Calculations on the reaction As-As + HCl → As-Cl + H-As of one molecule with one As-As bond in amorphous As2Se3 (at one 2.53 Å bond picked for a low product, with the attacked As bonded to 2 Se and 1 As, and the leaving As to 1 Se and 2 As at angles of 85° and 95° to the bond, at the transition state) with r2SCAN+rVV10 (remark: a learned potential made the glass) yield a partial charge of the attacked arsenic from Bader analysis of 0.62 e, a QTAIM charge of the leaving As atom of 0.20 e, a partial charge (Bader) on the molecule's Cl of -0.55 e and a Bader charge on the transferred H atom of 0.10 e.